Q: What does PET-OMat-S+D3(BJ) (machine-learned potential) give for CdHfF<sub>6</sub> (R-3, No. 148) (under an applied pressure of 6 GPa)?
A: The cell volume per atom is 13.5 Å^3/atom.